Simulation summary

| formula | symmetry | functional | computed band gap [eV] |
|---|---|---|---|
| Al6AsGaP6 | R3m | r2SCAN | 1.7 |